We ran rSCAN on InGaSe2 [P42/m] and found that its computed band gap is 1.4 eV.
When Cs2TlCl5 [I4mm] (+0.75% uniaxial strain along [110]) is calculated with PBEsol, the hole mass (harmonic mean over directions) is 2.003 m_e, the energy relative to the unstrained cell is 0.027 meV/atom and the uniaxial stress, positive in tension is 0.072 GPa.
When HfO₆PtSr₂ [C2/m, no. 12] (at 10 GPa) is calculated with vdW-DF2, the volume is 13 Å³ per atom.
When Al₂AsGaN₂ [P3m1, no. 156] is calculated with LDA, the density of states within about 0.4 eV of the Fermi level is 0.134 states/eV per atom.
We ran MS-B86bl on Sb₄Se₈Si [F4̄3m, no. 216] and found that its volume is 30 Å³ per atom.
We ran MACE-MPA-0 (machine-learned potential) on Cd₅MgS₅Te [P3m1, no. 156] and found that its elastic constant C44 is 12.28 GPa, its Poisson's ratio (Hill average) is 0.365, its longitudinal speed of sound in a polycrystal is 3.791 km/s, its transverse speed of sound in a polycrystal is 1.747 km/s and its elastic Debye temperature is 194.6 K.
When MgSc2Se4 [I-4] is calculated with PBEsol, the bulk modulus is 22 GPa.
When ordered Ge₀.₈Si₀.₂C [Cm, no. 8] (+0.5% uniaxial strain along [010]) is calculated with r²SCAN, the longest distance from Ge to its first shell of neighbours is 2.023 Å and the mean transverse strain is -0.107 %.
We ran HSE06 on In3AsSb2 [P-3m1] (+0.8% uniaxial strain along [0001]) and found that its density of states within about 0.4 eV of the Fermi level is 0.429 states/eV per atom.
When BaLi₄P₂ [R3̄m, no. 166] is calculated with PBEsol, the hole mass (harmonic mean over directions) is 0.460 m_e.
We ran PBEsol on Fe2NiB [I-4] (+4.5% uniaxial strain along [100]) and found that its magnetic moment is 1.0 μB per atom.
We ran PET-OMAD-S (machine-learned potential) on CdO [Fm3̄m, no. 225] (+2.25% uniaxial strain along [001]) and found that its energy relative to the unstrained cell is 2.502 meV/atom and its uniaxial stress, positive in tension is 2.671 GPa.
We ran PET-OMat-S (machine-learned potential) on HgGeSe [P21/m] (remark: doubtful: it relaxed to a cell whose proportions differ from the given one's by over 8%) and found that its bulk modulus is 14 GPa.
We ran r²SCAN+D3(BJ) on C₂₈H₂₂O₂S₄ [P2₁/c, no. 14] (at 3 GPa) and found that its computed smallest direct gap is 1.343 eV.
We ran LDA on chalcopyrite CuGaTe₂ [I4̄2d, no. 122] (+3% uniaxial strain along [100]) and found that its volume is 26 Å³ per atom.
We ran r²SCANh on F₆K₂LiRh [Fm3̄m, no. 225] and found that its computed band gap is 3.8 eV.